Q: What does GGA-PBEsol give for alpha-Ta?
A: The density of states within about 0.2 eV of the Fermi energy is 1.302 states/eV per atom and the average Fermi velocity is 6.134 10⁵ m/s.

Task: estimate the DFT-LDA result for a neutral Te vacancy (site 2 of 3) in Mo4S2Se3Te3 (space group P3m1) (36-atom cell, from the pure elements) (remark: doubtful: it includes the strain energy of another functional's geometry).
Answer: defect formation enthalpy ΔHf 2.19 eV